DFT results

[rSCAN] NaBiSeTe in R3m, no. 160 (remark: doubtful: it includes the strain energy of another functional's geometry): formation energy per atom = -0.73 eV/atom
[PET-OMat-S (machine-learned potential)] Zr3NbSi2C2 in P3m1, no. 156: formation energy per atom = -0.75 eV/atom
[DFT (r2SCAN)] Ba4N3F in Pm-3m, no. 221: formation energy per atom = -0.99 eV/atom
[DFT-PBEsol] BaSrPCl in R3m, no. 160: formation energy per atom = -1.70 eV/atom
[DFT-PBEsol] HfZrMoN3 in P-6m2: formation energy per atom = -1.27 eV/atom
[DFT-PBEsol] Cd2OS in I-42d, no. 122: formation energy per atom = -0.80 eV/atom
[PET-OMat-S (machine-learned potential)] Ti3MoCu2 in P4/mmm, no. 123: formation energy per atom = -0.10 eV/atom
[DFT-PBEsol] Ba2TiFeO6 in Fm-3m, no. 225 (remark: doubtful): formation energy per atom = -2.59 eV/atom
[DFT (r2SCAN)] MgZn3Hg2S5Se in Cm, no. 8: formation energy per atom = -0.81 eV/atom
[MACE-MPA-0 (machine-learned potential)] Ba2PdCu in Amm2, no. 38: formation energy per atom = -0.30 eV/atom
[DFT-PBEsol] InAl7N5P3 in Pm, no. 6: formation energy per atom = -0.70 eV/atom
[RPA@r²SCAN] W2P3 in P-6m2: formation energy per atom = -0.37 eV/atom
[r²SCAN+rVV10+SOC] K4SnGeSe2Te2 in Pm: formation energy per atom = -0.91 eV/atom
[WC] CsAgH3 in I4/mmm (remark: doubtful: it includes the strain energy of another functional's geometry): formation energy per atom = -0.02 eV/atom
[MS1] FeC2N2S2 in P-1, no. 2 (remark: doubtful: it includes the strain energy of another functional's geometry): formation energy per atom = 0.16 eV/atom
[PBEsol+D3(BJ)] Al4S4BrClI2 in P1, no. 1 (remark: doubtful: it includes the strain energy of another functional's geometry): formation energy per atom = -1.16 eV/atom
[DFT-PBEsol] Sn8CSi in I-4, no. 82: formation energy per atom = 0.25 eV/atom
[DFT-PBEsol] BaAg2SiSeS3 in Cm: formation energy per atom = -0.89 eV/atom
[r²SCAN+rVV10] MoCu4 in I4/m: formation energy per atom = 0.32 eV/atom
[DFT (r2SCAN)] CdHg2ZnS4 in I-42m, no. 121: formation energy per atom = -0.56 eV/atom
[vdW-DF2] LiFe2SiP in I4mm, no. 107: formation energy per atom = -0.36 eV/atom
[DFT-PBEsol] NbTi5C6 in P-3m1, no. 164: formation energy per atom = -0.89 eV/atom
[hybrid DFT (HSE06)] Hf2Ti3MoN6 in P-3m1, no. 164 (remark: doubtful: it includes the strain energy of another functional's geometry): formation energy per atom = -1.48 eV/atom
[hybrid DFT (HSE06)] TaNbTiSi6 in P2: formation energy per atom = -0.59 eV/atom
[TM] Mg2Cd2SSe2Te in Amm2, no. 38 (remark: doubtful: it includes the strain energy of another functional's geometry): formation energy per atom = -0.82 eV/atom
[DFT-PBEsol] Mg2ScPd3 in P4/mmm, no. 123: formation energy per atom = -0.78 eV/atom
[DFT-PBEsol] SrMgO4 in C2: formation energy per atom = -1.73 eV/atom
[DFT (r2SCAN)] La2GaNiB2N2 in P-4m2, no. 115: formation energy per atom = -1.00 eV/atom
[DFT (LDA)] CaMgGa3 in I-4m2, no. 119: formation energy per atom = -0.41 eV/atom
[MACE-MPA-0 (machine-learned potential)] Sc3Rh2Zn in P4/mmm: formation energy per atom = -0.80 eV/atom
[DFT (r2SCAN)] SnHg2ZnTe4 in R3m, no. 160: formation energy per atom = -0.20 eV/atom
[rev-vdW-DF2] Hf3S3SeTe2 in P31m, no. 157: formation energy per atom = -1.42 eV/atom